bulk diffusion of Mg in Al / RPBE (remark: the same calculation in r2SCAN missed its lab check) / E_m of the substitutional Mg–Al vacancy pair: 0.55 eV
amorphous indium zinc oxide with an atomic In:Zn ratio of 1:3, O atom (bonded to 2 In and 2 Zn; 3.76 Å from the defect) at interstitial H (charge +1; as a hydroxyl; nearest metals Zn at 2.4 Å, Zn at 2.5 Å, In at 2.6 Å, In at 2.7 Å and In at 2.7 Å) / DFT (r2SCAN) (remark: not checked against measurements; a learned potential made the glass; without the cell's charged background, about 0.2 eV higher per unit of positive charge; with the core hole its sign may differ) / initial-state O 1s core-level binding energy shift relative to the O average in the defect-free film: 0.11 eV / defect-induced initial-state shift in the O 1s binding energy of the same atom: 0.06 eV
θ-phase TaN(0001) with one monolayer of NH occupying the lattice sites of the next N layer, reaction N-H* + Hf(NMe2)4 → N-Hf(NMe2)3* + HNMe2 (first ligand exchange), lateral cell area of 0.89 nm² / r²SCAN+rVV10 (remark: crowded by its periodic images; its electronic state is in doubt) / q_Bader of the reacting H atom at the TS: 0.48 e / q_Bader of the reacting Hf atom at the TS: 2.49 e
IrAl (Pm-3m), vanadium diffusion by exchange with a vacancy, replacing iridium, with an iridium-site vacancy as its partner / DFT (r2SCAN) (remark: not checked against measurements; the ideal crystal is unstable in this method; an upper bound; activation energies built on it missed their lab check) / E_m (3D): 5.18 eV / highest saddle-point energy for solute jumps, relative to the most stable solute–vacancy pair: 3.43 eV
Mo3Si (Pm-3n), Ag_{Mo} defect / DFT (r2SCAN) / Ag Bader charge: -0.34 e / local magnetic moment on Ag: 0 Bohr magnetons / relaxation volume ΔV_rel: 3.3 Å³ / minimum Ag-Mo distance: 2.54 angstrom / minimum Ag-Si distance: 2.74 angstrom
β-ZrF4(100) with one added ZrF4 unit, ligand transfer F* + AlCl3 → Cl* + AlFCl2, which hands Cl to the added Zr atom (originally bonded to 6 F), 1.54 nm² cell / HSE06-D3(BJ)//r²SCAN+rVV10 (remark: not checked against measurements) / pre-reaction adsorption energy, negative for a bound state: -1.85 eV / ΔE_rxn (separated reactants → separated products): 0.02 eV / reaction energy from the separated reactants to the adsorbed products, before desorption: -1.18 eV / product desorption energy: 1.19 eV
amorphous In-Ga oxide (In:Ga = 2:1), O atom (bonded to 4 In; 3.95 Å from the defect) at an O vacancy (charge 0; the missing O was bonded to 2 In and 1 Ga; nearest metals Ga at 1.7 Å, In at 1.9 Å, In at 2.4 Å, In at 3.0 Å and Ga at 3.1 Å) / LAK on r²SCAN geometries (remark: such values missed their lab check; a learned potential made the glass) / C_Q(¹⁷O): -2.24 MHz
amorphous Ga-Zn oxide (Ga:Zn = 1:1), O vacancy holding one H (charge 0; as H on metal; the missing O was bonded to 3 Ga; nearest metals Ga at 1.9 Å, Ga at 2.0 Å, Ga at 2.4 Å, Zn at 2.9 Å and Zn at 3.4 Å) / HSE06 on r²SCAN geometries (remark: not checked against measurements; a learned potential made the glass; it may ionize in a larger cell; this form is never the stable one in HSE06) / second-moment width √M_2 of the full In, Ga and H ESR hyperfine envelope: 152.8 mT / overall ESR hyperfine broadening from In, Ga and H nuclei (standard deviation σ, single dominant nucleus excluded): 59.2 mT / normalized participation ratio of the spin density (~160-atom cell): 0.028